## amorphous In-Zn oxide (In:Zn = 2:1), O atom (of a hydroxyl; neighbours Zn at 2.05 Å (which has 5 O), In at 2.20 Å (6 O); H at 0.969 Å; 0.97 Å from the defect) at interstitial H (charge +1; as a hydroxyl; nearest metals Zn at 2.4 Å, In at 2.6 Å, In at 2.8 Å, In at 2.8 Å and In at 3.4 Å)
LAK with a full core hole on r²SCAN geometries results
remark: such values missed their lab check; a learned potential made the glass; includes a lasting rearrangement of the glass
defect-induced shift of the same atom's O K-edge onset: 1.35 eV
defect-induced shift of the same atom's O K-edge absorption centroid: 0.97 eV

## non-crystalline Ga2O3, O atom (of a hydroxyl; neighbours Ga at 1.88 Å (which has 4 O), Ga at 1.96 Å (5 O); H at 0.982 Å; 0.98 Å from the defect) at interstitial H (charge +1; as a hydroxyl; nearest metals Ga at 2.5 Å, Ga at 2.5 Å, Ga at 2.7 Å, Ga at 2.9 Å and Ga at 3.1 Å)
r²SCAN with half a core hole results
remark: such values missed their lab check; a learned potential made the glass
defect-induced shift of the same atom's O K-edge onset: 1.77 eV
defect-induced shift of the same atom's O K-edge absorption centroid: 1.25 eV

## amorphous oxide of Ga and Zn in the atomic ratio 1:1, O atom (neighbours Ga at 1.87 Å (which has 4 O), Ga at 1.90 Å (3 O), Zn at 2.05 Å (4 O); 2.06 Å from the defect) at an O vacancy (charge 0; the missing O was bonded to 2 Ga and 1 Zn; nearest metals Ga at 1.4 Å, Zn at 1.9 Å, Ga at 2.0 Å, Ga at 3.3 Å and Ga at 3.4 Å)
r²SCAN with a full core hole results
remark: such values missed their lab check; a learned potential made the glass
defect-induced shift of the same atom's O K-edge onset: -0.66 eV
defect-induced shift of the same atom's O K-edge absorption centroid: -0.37 eV

## amorphous oxide of In and Zn in the atomic ratio 1:2, O atom (neighbours Zn at 1.97 Å (which has 4 O), Zn at 2.07 Å (5 O), In at 2.08 Å (5 O), In at 2.29 Å (5 O); 2.93 Å from the defect) at an O vacancy (charge 0; the missing O was bonded to 1 In and 3 Zn; nearest metals Zn at 1.7 Å, Zn at 1.8 Å, In at 2.2 Å, Zn at 2.7 Å and In at 3.0 Å)
LAK with a full core hole on r²SCAN geometries results
remark: such values missed their lab check; a learned potential made the glass; it may ionize in a larger cell; includes a lasting rearrangement of the glass
defect-induced shift of the same atom's O K-edge onset: -0.18 eV
defect-induced shift of the same atom's O K-edge absorption centroid: 0.16 eV

## reduced-density amorphous InGaZnO4 (ρ = 4.75 g cm⁻³), O atom (of a hydroxyl; neighbours In at 2.18 Å (which has 5 O), In at 2.26 Å (5 O), In at 2.28 Å (5 O); H at 0.999 Å; 1.0 Å from the defect) at interstitial H (charge +1; as a hydroxyl; nearest metals In at 2.5 Å, In at 2.5 Å, Zn at 2.6 Å, In at 2.7 Å and In at 2.7 Å)
r²SCAN with half a core hole results
remark: such values missed their lab check; a learned potential made the glass
defect-induced shift of the same atom's O K-edge onset: 1.97 eV
defect-induced shift of the same atom's O K-edge absorption centroid: 1.65 eV

## amorphous oxide of In and Ga in the atomic ratio 2:1, O atom (of a hydroxyl; neighbours In at 2.17 Å (which has 6 O), In at 2.19 Å (6 O), In at 2.24 Å (6 O); H at 1.013 Å; 1.01 Å from the defect) at interstitial H (charge +1; as a hydroxyl; nearest metals In at 2.4 Å, In at 2.6 Å, In at 2.7 Å, In at 2.7 Å and Ga at 2.9 Å)
LAK with a full core hole on r²SCAN geometries results
remark: such values missed their lab check; a learned potential made the glass
defect-induced shift of the same atom's O K-edge onset: 2.13 eV
defect-induced shift of the same atom's O K-edge absorption centroid: 1.12 eV

## amorphous Ga-Zn oxide (Ga:Zn = 2:1), O atom (of a hydroxyl; neighbours Ga at 1.89 Å (which has 4 O), Zn at 2.15 Å (4 O), Zn at 2.15 Å (5 O); H at 0.977 Å; 0.98 Å from the defect) at interstitial H (charge +1; as a hydroxyl; nearest metals Ga at 2.3 Å, Zn at 2.6 Å, Zn at 2.6 Å, Ga at 3.1 Å and Zn at 3.1 Å)
LAK with a full core hole on r²SCAN geometries results
remark: such values missed their lab check; a learned potential made the glass
defect-induced shift of the same atom's O K-edge onset: 2.01 eV
defect-induced shift of the same atom's O K-edge absorption centroid: 0.56 eV